Computed values

Within DFT (r2SCAN), Ca2Ag5 [Ibam] is found to have a 400–700 nm absorption cross section per volume of a sphere in water in the small-particle limit of 43 μm²/μm³ and a 700–1350 nm absorption cross section per volume of a sphere in water in the small-particle limit of 2.9 μm²/μm³.